First-principles data

1. AuGaS2(010) surface [Cc], film thickness 12.6 Å: HISS (remark: doubtful: it includes the strain energy of another functional's geometry) surface energy σ 0.30 J m-2
2. BeZn2Te3(100) surface [Imm2], film thickness 10.4 Å: MS0 ionization energy 5.39 eV
3. Rh [Fm-3m]: optB88-vdW calculated band gap Eg 0.00 eV [measured: band gap 0 eV (a metal, no gap)]
4. La3Pd, (100) film, about 7 Å thick, with Ce for the outermost La: DFT (PBEsol) average nearest-neighbor distance 2.849 Å, separation of the outermost nuclei along the surface normal 6.132 Å, minimum distance d_min from a substitution site to any atom in the rest of the slab 2.746 Å
5. HfNi4Al3 [R-3m]: r2SCAN+rVV10 D(E) averaged from about 0.4 eV below to about 0.4 eV above EF 0.499 states/eV per atom
6. ordered WSe0.25S1.75 [Cm]: r2SCAN+D3(BJ) (remark: doubtful) conduction-band effective mass 0.53 m_e
7. TaSiP(100) surface [P4/nmm], film thickness 10.2 Å: DFT (PBEsol) D(E) averaged from about 0.2 eV below to about 0.2 eV above EF 0.331 states/eV per atom
8. Hf3Zr2Se10, sheet: r2SCAN meta-GGA ionization energy 5.80 eV
9. KH2MnPO5(100) surface [Pmn21], film thickness 11.3 Å: r2SCAN meta-GGA (remark: not the ground state) calculated band gap Eg 2.94 eV
10. Ag2GeS2Te(100) surface [Imm2], film thickness 4.1 Å: HISS calculated direct band gap 2.683 eV
11. CoNiZnGe(110) surface [F-43m], film thickness 8.1 Å: PBEsol+DMFT calculated band gap Eg 0.00 eV
12. CaCo2Sb2 [I4/mmm]: r2SCAN meta-GGA magnetic moment per atom 0.36 μ_B/atom
13. Mg4Au2Ag3 [P-3m1], V_Au[0] center, 36-atom supercell: vdW-DF-cx D(E) averaged from about 0.4 eV below to about 0.4 eV above EF 0.285 states/eV per atom
14. Au2Ag [Pnma], V_Au[0] center (site 2 of 2), 24-atom supercell: mBEEF D(E) averaged from about 0.4 eV below to about 0.4 eV above EF 0.259 states/eV per atom
15. HfIrCu4 [F-43m], V_Cu[0] center, 24 atoms per supercell, pure elements as reference: r2SCAN+SOC (remark: doubtful: it includes the strain energy of another functional's geometry) defect formation energy 1.05 eV
16. stannite Cu2HgSnS4, Pb_Cu center, 1-in-8 replacement: DFT (PBEsol) energy of substitution 1.25 eV
17. Mg3Y2Au4 [P-3m1], (10-10) surface, 12.3 Å film: HSE06 hybrid DFT calculated band gap Eg 0.00 eV
18. Ba2LaRuO6 [R-3]: r2SCAN meta-GGA length of lattice vector a 6.083 Å, c-axis length 14.68 Å
19. Rb4Cu3AuO8 [Cm]: OFR2 (remark: doubtful: it includes the strain energy of another functional's geometry) energy of mixing ΔE_mix (reference states: RbCuO2 and RbAuO2, both in space group Cmcm) 5.065 meV/atom
20. SrLaAgSe3(100) surface [P21/m], film thickness 15.3 Å: HISS+SOC calculated band gap Eg 2.32 eV
21. In4Ga3AlSb8 [Pm], Hg substituting for Ga (site 1 of 3), 1 in 6: r2SCAN meta-GGA energy of substitution 0.82 eV
22. ordered Zr0.75Ti0.25Se [Fdd2]: PET-MAD-S 1.6 (machine-learned potential) heat of formation -1.38 eV atom⁻¹
23. Cu2HgGeSSe3 [Cm]: PET-MAD-S 1.6 (machine-learned potential) G_VRH 23.89 GPa, isotropic Young's modulus in the Voigt–Reuss–Hill (VRH) scheme 63.32 GPa, Voigt-Reuss-Hill Poisson ratio ν_VRH 0.325, polycrystalline P-wave velocity 3.854 km/s, vt (polycrystal) 1.962 km/s, elastic Debye temperature θD 232.3 K
24. Ba2ZnBi2 [C2/c], S substituting for Bi, 1 in 12: r2SCAN meta-GGA length of lattice vector a 10.26 Å, unit-cell parameter b 14.35 Å, c-axis length 7.137 Å, relative variation of the volume per atom -1.876 %
25. Hf3S2SeTe3 [P31m], ultrathin sheet, 3 ML: HSE06+D3(BJ) (remark: doubtful: this k-mesh is coarse for a metal) E_vac − E_CBM 4.62 eV
26. pyrite-type PbO2 [Pa-3], Se_O center, 1-in-16 replacement: r2SCAN meta-GGA energy of substitution 3.18 eV
27. Ti2ZnGe3(010) surface [Amm2], film thickness 5.5 Å: HSE06 hybrid DFT (remark: doubtful: it includes the strain energy of another functional's geometry) surface energy σ 1.96 J m-2
28. MgAlGaO4 [Cm]: evGW0@r2SCAN calculated band gap Eg 6.28 eV
29. YScIn2N4 [I-4m2]: PET-OMAD-S (machine-learned potential) G_VRH 93.48 GPa, isotropic Young's modulus in the Voigt–Reuss–Hill (VRH) scheme 236.3 GPa, single-crystal elastic constant C11 266.7 GPa, single-crystal elastic constant C12 90.35 GPa, single-crystal elastic constant C13 123.0 GPa, single-crystal elastic constant C33 304.2 GPa
30. Cs2ReFBr5 [I4mm], (100) surface, 11.2 Å film: r2SCAN+D3(BJ) (remark: not the ground state) ionization energy 5.87 eV
31. monoclinic HfO2 [P21/c], (110) surface, 7.2 Å film: r2SCAN+D3(BJ) ionization energy 6.25 eV
32. Bi2SeSCl2 [Pmc21]: PET-OMat-S+D3(BJ) (machine-learned potential) bulk modulus K 23 GPa